SrAl2As2 (P2/m) | r²SCAN | shear modulus G 40.1 GPa | Young's modulus of elasticity 97.7 GPa | Poisson's ratio ν 0.22 | crystal density 3.92 g cm⁻³ | hydrostatic bulk modulus 57.5 GPa | Ranganathan–Ostoja-Starzewski anisotropy index 0.55
C10H16CoN2O4S4 (P21/c) | r²SCAN+rVV10 shifted to the HSE06 gap | optical absorption edge at 1 μm⁻¹ (direct transitions only) 4.35 eV | computed onset–gap separation (E_onset − E_gap) 0.60 eV | optical absorption edge at 10 μm⁻¹ (direct transitions only) 5.14 eV | direct-transition absorption coefficient α(589 nm) 0.00 per μm | theoretical maximum power conversion efficiency of a 0.5 μm thick solar cell from direct absorption 0.0 %
CuAu3GaAl (P21/m) | r²SCAN | bare conduction-electron plasma energy Ep 5.98 eV | minimum unscreened plasma energy over polarizations 5.49 eV | lowest plasmon excitation energy 11.76 eV | plasmonic FOM (−Re ε/Im ε) at 633 nm 0.90 | solar absorptance at zero transmittance 26 % | luminous transmittance of a 10 nm thick film 21 %
Ba3InAs3 (Cmce) | r²SCAN+rVV10 shifted to the HSE06 gap | refractive index na at 589 nm 3.63 | refractive index nb at 589 nm 3.52 | refractive index at 589 nm for light polarized along c 3.53
MgAl6O10 (Cm) | r²SCAN + SOC | energy separation of the spin-split valence bands 0.00 meV | conduction-band spin splitting 0.00 meV
Y2Co5Ga2 (R-3m) | r²SCAN | ħω_p 2.09 eV | RMS Fermi velocity 2.06 ×10⁵ m/s | ρλ 26.2 ×10⁻¹⁶ Ω m² | ħω_p,min 1.85 eV | ωp,max 2.50 eV | ρ × λ (best axis) 19.7 ×10⁻¹⁶ Ω m²
YNiSiN (P4/nmm) | r²SCAN | yttrium 4d occupation number per atom 1.7 | barycentre of the filled part of the Y 4d band referenced to the Fermi energy -3.76 eV | nickel 3d occupation number per atom 8.9 | barycentre of the filled part of the Ni 3d band referenced to the Fermi energy -2.78 eV | silicon 3p occupation number per atom 2.6 | barycentre of the filled part of the Si 3p band referenced to the Fermi energy -4.47 eV
Sr2IrSi2 (C2/m) | r²SCAN | shear modulus G 37.5 GPa | Young's modulus of elasticity 91.7 GPa | Poisson's ratio ν 0.22 | crystal density 5.89 g cm⁻³ | hydrostatic bulk modulus 51.2 GPa | Ranganathan–Ostoja-Starzewski anisotropy index 0.94
YScPt6 (P4/mmm) | r²SCAN | ρλ product along the least favorable axis 12.8 ×10⁻¹⁶ Ω m²
LuAgO2 (P63/mmc) | HSE | computed minimum direct energy gap 3.98 eV | computed Eg^SOC 3.48 eV
Tb3Ni6Al2 (Im-3m) | r²SCAN | ħω_p 2.18 eV | RMS Fermi velocity 2.19 ×10⁵ m/s | ρλ 25.8 ×10⁻¹⁶ Ω m²
LaCo2Ga2B (P4/mmm) | r²SCAN | absorption cross section per unit volume of a small sphere in water from 400 to 700 nm 15 μm²/μm³ | absorption cross section per unit volume of a small sphere in water from 700 to 1350 nm 6.2 μm²/μm³
K4Na2Pd(HIO6)2·8H2O (P-1) | r²SCAN | average Bader volume of K 20.1 Å3 | average Bader volume of Na 8.5 Å3 | average Bader volume of Pd 18.5 Å3 | average Bader volume of H 1.7 Å3 | average Bader volume of I 8.7 Å3 | average Bader volume of O 17.0 Å3
Fr2KScBr6 (Fm-3m) | r²SCAN+rVV10 | maximum bromine nuclear quadrupole resonance (NQR) frequency 39.2 MHz
WO2Br2 (Cc) | r²SCAN+rVV10 | mh* (DOS) 3.8 mₑ | valence band effective density of states Nv at room temperature 1.9e+20 per cm³ | energy offset between the first and second valence bands 0.02 eV
Ca3SiO4Cl2 (P21/c) | HSE | computed VBM–CBM gap 6.29 eV
Pd12Sn3Bi (P4/mmm) | r²SCAN | Pd–Pd nearest-neighbor distance 2.81 Å | shortest Pd–Sn bond length 2.81 Å | shortest Pd–Bi bond length 2.85 Å
Cd2ScSbO6 (R3), Mössbauer signal from 121Sb nuclei | r²SCAN | Sb Mössbauer shift δ (w.r.t. InSb) 8.29 mm/s | eQV_zz(Sb) -0.17 mm/s | antimony electric field gradient (Vzz) 0.38 ×10²¹ V/m² | electric field gradient asymmetry η at the antimony nucleus 0.00
Fr3Fe2Cl8 (C2/m) | r²SCAN+U+rVV10 | incompressibility 17 GPa
C14H26N4 (P-1) | r²SCAN+rVV10 | C44 5.4 GPa | C55 5.7 GPa | C66 5.3 GPa | C14 -2.0 GPa | C15 -0.4 GPa | C16 0.4 GPa
C8H16Cl3N4S2Sb (P-1) | r²SCAN+rVV10 | nitrogen 2p occupation number per atom 3.6 | normalized first moment of the occupied N 2p projected density of states about the VBM -5.74 eV | hydrogen 1s occupation number per atom 0.6 | normalized first moment of the occupied H 1s projected density of states about the VBM -5.87 eV | antimony 5s occupation number per atom 1.9 | normalized first moment of the occupied Sb 5s projected density of states about the VBM -7.36 eV
Mg2NiWO6 (R3) | HSE | computed minimum direct energy gap 4.19 eV | computed Eg^SOC 4.02 eV
RuCd2H6 (Fm-3m) | r²SCAN | density-of-states mass of conduction electrons 2.6 mₑ | conduction band effective density of states Nc at room temperature 1.1e+20 per cm³ | energy separation to the next conduction band 0.63 eV | effective mass of a hole (m*h) 3.4 mₑ | mh* (DOS) 20 mₑ | valence band effective density of states Nv at room temperature 2.2e+21 per cm³
Pu3PtIn3Ge2 (P-62m) | r²SCAN | formation energy per atom -0.70 eV per atom
FePt9In2 (P4/mmm) | r²SCAN | Fe 3d partial density of states at the Fermi level per eV per Fe atom 0.22 | Pt 5d partial density of states at the Fermi level per eV per Pt atom 0.72 | In 5s partial density of states at the Fermi level per eV per In atom 0.10 | In 5p partial density of states at the Fermi level per eV per In atom 0.095
BeSe (P42/mnm) | r²SCAN | selenium 4p occupation number per atom 4.4 | normalized first moment of the occupied Se 4p projected density of states about the VBM -2.73 eV
CaCoP (C2/m) | r²SCAN | real permittivity ε′ at 633 nm 0.33 | imaginary part of the dielectric constant at a wavelength of 633 nm 12
Cu2HgI3Cl (Cm) | r²SCAN+rVV10 | ⟨q_Bader⟩(Cu) 0.46 e | ⟨q_Bader⟩(Hg) 0.48 e | ⟨q_Bader⟩(I) -0.27 e | ⟨q_Bader⟩(Cl) -0.61 e
Nb6RhPd (I4/mmm) | r²SCAN | bare conduction-electron plasma energy Ep 4.51 eV | minimum unscreened plasma energy over polarizations 4.12 eV | lowest plasmon excitation energy 11.40 eV | plasmonic FOM (−Re ε/Im ε) at 633 nm 0.27 | solar absorptance at zero transmittance 32 % | luminous transmittance of a 10 nm thick film 13 %
ScZrRuRh (F-43m) | r²SCAN | average Bader volume of Sc 10.0 Å3 | average Bader volume of Zr 13.2 Å3 | average Bader volume of Ru 22.4 Å3 | average Bader volume of Rh 22.1 Å3
Cs4Pm3HoS8 (R-3m) | r²SCAN+rVV10 | energy above the convex hull 6 meV/atom | crystal density 4.83 g cm⁻³
Zr6NiPb2 (P-62m) | r²SCAN | Zr 4d partial density of states at the Fermi level per eV per Zr atom 1.03 | Ni 3d partial density of states at the Fermi level per eV per Ni atom 0.45 | Pb 6s partial density of states at the Fermi level per eV per Pb atom 0.008 | Pb 6p partial density of states at the Fermi level per eV per Pb atom 0.23